First-principles data

1. ordered AlP0.75Sb0.25 (P-4m2, tetragonal), fixed Al4As3Sb cell: r2SCAN mean distance to the nearest neighbour 2.490 Å, mean distance from the P site to its 4 nearest neighbours 2.466 Å
2. ZrV2C2 (Immm), on the lattice of ZrNb2C2: r2SCAN mean distance to the nearest neighbour 2.107 Å, mean distance from the V site to its 4 nearest neighbours 2.126 Å
3. CoPt (P4/mmm), on the lattice of RuPt: PBEsol mean distance to the nearest neighbour 2.701 Å, mean distance from the Co site to its 12 nearest neighbours 2.713 Å
4. Fe3Re5 (Cmmm, orthorhombic), fixed Mn5Fe3 cell: PBEsol (remark: doubtful) mean distance to the nearest neighbour 2.376 Å, mean distance from the Re site to its 12 nearest neighbours 2.437 Å
5. Au4Cr (I4/m, tetragonal), magnetic ordering: 120° spiral: PBEsol mean distance to the nearest neighbour 2.825 Å
6. TaZrK2O6 (Fm-3m, cubic), biaxially strained by +2.25% in the (001) plane, cell otherwise fixed: r2SCAN mean distance to the nearest neighbour 2.200 Å, shortest distance from O to its first shell of neighbours 1.990 Å, longest distance from O to its first shell of neighbours 2.156 Å
7. Sc2Ni6B (Fm-3m), +2.4% uniaxial strain along [110], other dimensions held: r2SCAN mean distance to the nearest neighbour 2.127 Å, shortest distance from Sc to its first shell of neighbours 2.658 Å, longest distance from Sc to its first shell of neighbours 2.720 Å
8. ordered PbS0.5Se0.5, atomically thin sheet, both in-plane lattice constants changed by +1.6%: PBEsol mean distance to the nearest neighbour 2.714 Å, height between the outermost atoms 2.762 Å, shortest distance from S to its first shell of neighbours 2.658 Å, longest distance from S to its first shell of neighbours 3.226 Å
9. LuOBiS2 (P4/nmm, tetragonal), fixed CeOBiS2 cell: rev-vdW-DF2 mean distance to the nearest neighbour 2.472 Å, mean distance from the Lu site to its 4 nearest neighbours 2.245 Å
10. SnNbSe4 (C2/m, monoclinic), fixed NbSnS4 cell: r2SCAN+D3(BJ) mean distance to the nearest neighbour 2.586 Å, mean distance from the Se site to its 3 nearest neighbours 2.624 Å
11. InLuSe2 (R3m, rhombohedral), fixed ScInSe2 cell: r2SCAN mean distance to the nearest neighbour 2.875 Å, mean distance from the Lu site to its 6 nearest neighbours 2.774 Å
12. Pt2La3O7 (I4/mmm, tetragonal), fixed La3Ni2O7 cell: r2SCAN mean distance to the nearest neighbour 2.081 Å, mean distance from the Pt site to its 6 nearest neighbours 2.020 Å